Computed values

With hybrid DFT (HSE06), we obtain for the (110) surface of Sc4GeTe4 (space group C2/m) (3.8 Å film) an EA of 3.97 eV.
Calculations on the (010) facet of PdPtTe2Se2 (space group Pc, monoclinic) (6.5 Å film) with DFT (r2SCAN) yield an EA of 4.79 eV.
With DFT-PBEsol, we obtain for the (010) facet of AlGa4InSb6 (space group Cm, monoclinic) (19.6 Å film) an EA of 3.92 eV.
Calculations on a 2D sheet of RhSbSe4 (space group C2/m, monoclinic) (2 layers) with HSE06+D3 yield an EA of 4.83 eV.
Calculations on a sheet of Na2PdCl6 (space group R-3) (1 layer) with HSE06+D3 yield an EA of 5.64 eV.
Calculations on the (010) facet of HgCd2Te3 (space group Imm2, orthorhombic) (20.7 Å film) with r²SCAN+D3(BJ)-ATM yield an EA of 4.25 eV.
Calculations on the (010) facet of Cd2Rb2OSe2 (space group C2/m, monoclinic) (4.3 Å film) with DFT (r2SCAN) yield an EA of 1.28 eV.
Calculations on the (110) facet of ordered Ga0.5Al0.5Sb (space group I-42d, tetragonal) (8.7 Å film) with HISS+SOC yield an EA of 3.89 eV.
Calculations on a (001)-cut slab of ordered Mg0.2Cd0.8O (about 9 Å thick, with Zn for the outermost Cd) with HSE12s yield an EA of 4.36 eV.
Calculations on the (010) facet of TaAgRb2S4 (space group Fddd, orthorhombic) (6.8 Å film) with DFT-PBEsol yield an EA of 2.41 eV.
With DFT (LDA), we obtain for a 2D sheet of ScBr3 (space group R-3, rhombohedral) (4 layers) an EA of 4.63 eV.
With hybrid DFT (HSE06), we obtain for the (100) surface of CaCuAl (space group I4/mmm) (4.3 Å film) (remark: doubtful) an EA of 2.84 eV.
With HISS, we obtain for the (010) facet of Al2Ga3P4Sb (space group Cm, monoclinic) (7.9 Å film) an EA of 3.98 eV.
With r²SCAN+D3(BJ), we obtain for a 2D sheet of ScSiTe3 (space group P-31m, trigonal) (1 layer) an EA of 4.71 eV.
Calculations on the (010) surface of CaMg5Se6 (space group C2/m) (11.7 Å film) with DFT-PBEsol yield an EA of 4.09 eV.
Calculations on a 2D sheet of Hf2TiS6 (space group P-31m, trigonal) (2 layers) with rev-vdW-DF2 yield an EA of 5.71 eV.
Calculations on the (100) facet of ZnHgMg2S4 (space group I-42m, tetragonal) (8.5 Å film) with DFT-PBEsol yield an EA of 4.27 eV.
With DFT-PBEsol, we obtain for the (100) facet of matlockite-type BaFI (6.9 Å film) an EA of 1.57 eV.
With hybrid DFT (HSE06), we obtain for the (010) facet of AgAuK2O4 (space group Amm2, orthorhombic) (6.4 Å film) an EA of 3.35 eV.
Calculations on a (110)-cut slab of MnInI3 (about 8 Å thick (on the ordered crystal's own axes)) with DFT (LDA) (remark: not the ground state) yield an EA of 4.44 eV.
Calculations on the (110) facet of Pt2HfMgSb2 (space group I-42d, tetragonal) (4.5 Å film) with hybrid DFT (HSE06) yield an EA of 3.70 eV.
Calculations on the (110) surface of Pb2Sn2S3Se (space group P4mm) (5.9 Å film) with hybrid DFT (HSE06) yield an EA of 2.64 eV.
Calculations on the (100) facet of SrLi2GeS4 (space group I-42m, tetragonal) (16.3 Å film) with hybrid DFT (HSE06) yield an EA of 3.84 eV.
With hybrid DFT (HSE06), we obtain for the (110) facet of SnCu2Tl2Se4 (space group Fmm2, orthorhombic) (8.0 Å film) an EA of 4.25 eV.